{"compound": "Ta₂MoWN₂ (tantalum molybdenum tungsten nitride)", "space_group": "P2₁/m", "system": "2/2 SL", "method": "PET-OMat-S (machine-learned potential)", "Hill-averaged shear modulus GH [GPa]": 158.6, "Hill-averaged Young's modulus [GPa]": 406.3, "Poisson's ratio (Voigt–Reuss–Hill average)": 0.281, "longitudinal acoustic velocity (polycrystalline average) [km s⁻¹]": 5.947, "S-wave velocity of the polycrystalline material [km s⁻¹]": 3.284, "θD from elastic constants [K]": 468.2}
{"compound": "HfTiCo₂B₆ (hafnium titanium cobalt boride)", "space_group": "Amm2", "system": "1/1 SL", "method": "PET-OMat-S (machine-learned potential)", "Hill-averaged shear modulus GH [GPa]": 190.6, "Hill-averaged Young's modulus [GPa]": 458.6, "max. Γ phonon freq. (computed cell) [1/cm]": 847.2, "Poisson's ratio (Voigt–Reuss–Hill average)": 0.203, "longitudinal acoustic velocity (polycrystalline average) [km s⁻¹]": 8.114, "S-wave velocity of the polycrystalline material [km s⁻¹]": 4.954}
{"compound": "La₂FeRuGe₂ (lanthanum iron ruthenium germanide)", "space_group": "P4̄m2", "system": "1/1 SL", "method": "MACE-MPA-0 (machine-learned potential)", "Hill-averaged shear modulus GH [GPa]": 33.72, "Hill-averaged Young's modulus [GPa]": 83.48, "max. Γ phonon freq. (computed cell) [1/cm]": 217.2, "Poisson's ratio (Voigt–Reuss–Hill average)": 0.238, "longitudinal acoustic velocity (polycrystalline average) [km s⁻¹]": 3.655, "S-wave velocity of the polycrystalline material [km s⁻¹]": 2.144}
{"compound": "Hf3Ru2Ir", "space_group": "P4/mmm", "method": "SevenNet-0 (machine-learned potential)", "Hill-averaged shear modulus GH [GPa]": 18.71, "Hill-averaged Young's modulus [GPa]": 54.44, "second-order elastic constant C11 [GPa]": 212.4, "second-order elastic constant C12 [GPa]": 198.3, "second-order elastic constant C13 [GPa]": 193.6, "second-order elastic constant C33 [GPa]": 207.2}
{"compound": "Zr₂WGe₂ (zirconium tungsten germanide)", "space_group": "P4/mbm", "method": "PET-MAD-S 1.6 (machine-learned potential)", "Hill-averaged shear modulus GH [GPa]": 99.30, "Hill-averaged Young's modulus [GPa]": 241.6, "second-order elastic constant C11 [GPa]": 292.8, "second-order elastic constant C12 [GPa]": 88.92, "second-order elastic constant C13 [GPa]": 79.60, "second-order elastic constant C33 [GPa]": 212.3}
{"compound": "Ti₃Hf₃Te₄Se₂", "space_group": "R32", "system": "1/1 SL", "method": "PET-MAD-S 1.6 (machine-learned potential)", "Hill-averaged shear modulus GH [GPa]": 65.10, "Hill-averaged Young's modulus [GPa]": 161.5, "second-order elastic constant C11 [GPa]": 151.9, "second-order elastic constant C12 [GPa]": 62.61, "second-order elastic constant C13 [GPa]": 74.15, "second-order elastic constant C33 [GPa]": 228.0}
{"compound": "GaBiAl₂O₆ (gallium bismuth aluminum oxide)", "space_group": "R3", "system": "1/1 SL", "method": "MACE-MPA-0 (machine-learned potential)", "Hill-averaged shear modulus GH [GPa]": 79.60, "Hill-averaged Young's modulus [GPa]": 205.2, "max. Γ phonon freq. (computed cell) [1/cm]": 705.9, "Poisson's ratio (Voigt–Reuss–Hill average)": 0.289, "longitudinal acoustic velocity (polycrystalline average) [km s⁻¹]": 6.307, "S-wave velocity of the polycrystalline material [km s⁻¹]": 3.434}
{"compound": "Ta2Pd", "space_group": "P4/nmm", "method": "PET-OMat-S (machine-learned potential)", "Hill-averaged shear modulus GH [GPa]": 62.21, "Hill-averaged Young's modulus [GPa]": 167.9, "second-order elastic constant C11 [GPa]": 246.3, "second-order elastic constant C12 [GPa]": 183.3, "second-order elastic constant C13 [GPa]": 144.1, "second-order elastic constant C33 [GPa]": 242.5}
{"compound": "Mg-Co-Pt-In compound MgCoPtIn", "space_group": "P4/mmm", "system": "1/1 SL", "method": "MACE-MPA-0 (machine-learned potential)", "Hill-averaged shear modulus GH [GPa]": 37.37, "Hill-averaged Young's modulus [GPa]": 101.3, "second-order elastic constant C11 [GPa]": 196.7, "second-order elastic constant C12 [GPa]": 50.39, "second-order elastic constant C13 [GPa]": 112.7, "second-order elastic constant C33 [GPa]": 118.5}
{"compound": "Ag₂CaSrAsP", "space_group": "P3m1", "system": "1/1 SL", "method": "PET-OMAD-S (machine-learned potential)", "Hill-averaged shear modulus GH [GPa]": 33.76, "Hill-averaged Young's modulus [GPa]": 85.03, "max. Γ phonon freq. (computed cell) [1/cm]": 235.4, "Poisson's ratio (Voigt–Reuss–Hill average)": 0.259, "longitudinal acoustic velocity (polycrystalline average) [km s⁻¹]": 4.289, "S-wave velocity of the polycrystalline material [km s⁻¹]": 2.446}
{"compound": "ordered AlSb₀.₅As₀.₅", "space_group": "P6̄m2", "system": "3/3 SL", "method": "PET-OMAD-S (machine-learned potential)", "Hill-averaged shear modulus GH [GPa]": 25.38, "Hill-averaged Young's modulus [GPa]": 67.96, "Poisson's ratio (Voigt–Reuss–Hill average)": 0.339, "longitudinal acoustic velocity (polycrystalline average) [km s⁻¹]": 4.527, "S-wave velocity of the polycrystalline material [km s⁻¹]": 2.234, "θD from elastic constants [K]": 273.0}
{"compound": "MnCrAsP", "space_group": "P2₁", "system": "2/2 SL", "method": "SevenNet-0 (machine-learned potential)", "Hill-averaged shear modulus GH [GPa]": 58.43, "Hill-averaged Young's modulus [GPa]": 152.9, "Poisson's ratio (Voigt–Reuss–Hill average)": 0.309, "longitudinal acoustic velocity (polycrystalline average) [km s⁻¹]": 5.622, "S-wave velocity of the polycrystalline material [km s⁻¹]": 2.957, "θD from elastic constants [K]": 416.3}